DFT results

At the r²SCAN level, orthorhombic ordered YCoSi0.5Ge0.5 (Imma, orthorhombic) (remark: doubtful: the cells may be in different spin or electronic states, so their differences needn't come from the stated change) shows an energy of mixing from YCoSi and YCoGe in the P4/nmm structure of 5.069 meV/atom.